Computed values

With r2SCAN+rVV10, we obtain for bulk polar (Pca21) Hf0.5Zr0.5O2 (ordered alloy, at +1% biaxial strain in its (001) plane) (remark: not checked against measurements) an edge a of its 12-atom cell of 5.298 Å, an edge b of its 12-atom cell of 5.085 Å and an edge c of its 12-atom cell of 5.026 Å.